Within HSE06 ΔSCF, an O atom (bonded to 1 Zn at 1.96 Å, 2 In at 2.10 to 2.16 Å and 1 Ga at 2.14 Å; 5.0 Å from the defect's centre; 6.8 Å into the amorphous In3GaZn2O8 from the interface) at an O vacancy (charge +2; 6.8 Å into the amorphous In3GaZn2O8 from the interface) in a stack of amorphous In$_3$GaZn$_2$O$_8$ capped with amorphous Al$_2$O$_3$ (remark: atoms' shifts narrowly missed their lab check; one small model of the interface; includes a wider rearrangement of the stack; an unsure alignment) is found to have a core-level O 1s binding-energy shift (relative to the mean line inside the amorphous In3GaZn2O8 without the defect) of 0.11 eV.
Within r²SCAN+rVV10, the band of the torsion of OH bonded to Si (one mode per cell) at the reacting site after the step O-H* + SiMe3(NMe2) → O-SiMe3* + HNMe2 on (0001) surface of α-quartz SiO$_2$ bearing 9.7 geminal silanols per nm² (1.4 nm² cell) (remark: such values missed their lab check in r2SCAN+rVV10; the product may have lower forms; less sure, as it couples to atoms that were held) is found to have a harmonic wavenumber of 731 cm-1 and a harmonic wavenumber with D in place of H of 520 cm-1.